Simulation summary

Compound	Space group	System	Method	Remark	Result
CdLa2Si	#225	-	DFT-PBEsol	-	density of states within about 0.2 eV of the Fermi energy 0.711 states/eV per atom; average Fermi velocity 3.456 10⁵ m/s; G_VRH 23.00 GPa; Young's modulus E in the Hill approximation 61.32 GPa; C11 77.71 GPa; C12 52.94 GPa
C3Si2W	#44	+1.5% uniaxial strain along [001]	DFT (r2SCAN)	-	density of states within about 0.2 eV of the Fermi energy 0.362 states/eV per atom; total energy per atom referenced to zero strain 2.007 meV/atom; tension-positive uniaxial stress 3.733 GPa
Ir2Ru	#164	-	optB88-vdW	-	density of states within about 0.2 eV of the Fermi energy 0.964 states/eV per atom; average Fermi velocity 6.194 10⁵ m/s
Ge2HfPd	#123	-	DFT-PBEsol	-	density of states within about 0.2 eV of the Fermi energy 0.512 states/eV per atom; average Fermi velocity 5.727 10⁵ m/s; G_VRH 23.65 GPa; Young's modulus E in the Hill approximation 67.23 GPa; C11 161.2 GPa; C12 154.2 GPa
In2Ir	#12	+4.5% biaxial strain in the (001) plane	DFT-PBEsol	-	density of states within about 0.2 eV of the Fermi energy 0.495 states/eV per atom; total energy per atom referenced to zero strain 25.73 meV/atom; mean in-plane stress σ_∥ (positive = tensile) 3.821 GPa
In2AlNAs2	Cm	-	hybrid DFT (HSE06)	-	density of states within about 0.2 eV of the Fermi energy 0.011 states/eV per atom
As2Ni2Sr	#164	-	WC	-	density of states within about 0.2 eV of the Fermi energy 0.618 states/eV per atom
MnNi2Pd	#123	-	hybrid DFT (HSE06)	doubtful: it relaxed to a cell whose proportions differ from the given one's by over 8%	density of states within about 0.2 eV of the Fermi energy 0.301 states/eV per atom; spin polarisation near the Fermi level -9.92 %; largest atomic spin magnetic moment 4.250 Bohr magnetons
Ge2MoNi2Pd	#99	-1% uniaxial strain along [001]	TASK	-	density of states within about 0.2 eV of the Fermi energy 0.758 states/eV per atom
IrPt	#51	-	r2SCAN-L	-	density of states within about 0.2 eV of the Fermi energy 1.687 states/eV per atom
CHf4	#221	-	hybrid DFT (HSE06)	doubtful	density of states within about 0.2 eV of the Fermi energy 1.143 states/eV per atom
AlNi2Pd	#123	at 2.5 GPa	DFT (r2SCAN)	-	density of states within about 0.2 eV of the Fermi energy 0.600 states/eV per atom; average Fermi velocity 3.276 10⁵ m/s; spin polarisation near the Fermi level -64.99 %; largest atomic spin magnetic moment 0.442 Bohr magnetons
CNTiV	#10	-	hybrid DFT (HSE06)	-	density of states within about 0.2 eV of the Fermi energy 0.308 states/eV per atom
NiSn	#194	-	r2SCAN+SOC	-	density of states within about 0.2 eV of the Fermi energy 0.499 states/eV per atom; average Fermi velocity 7.327 10⁵ m/s
HfNbNi	#46	-	WC	-	density of states within about 0.2 eV of the Fermi energy 1.023 states/eV per atom
copper indium telluride	#160	-	DFT (r2SCAN)	-	density of states within about 0.2 eV of the Fermi energy 0.091 states/eV per atom